Compound  Case  Method  Remark  Lowest segregation energy E_seg,min with respect to the most stable solute site in bulk Ru (negative if bound) [eV]
Cl-decorated (11-21)[1-100] symmetric tilt grain boundary in hcp Ru  solute concentration per unit boundary area: 1.19 nm⁻²  DFT-r2SCAN  this method missed its lab check  -1.13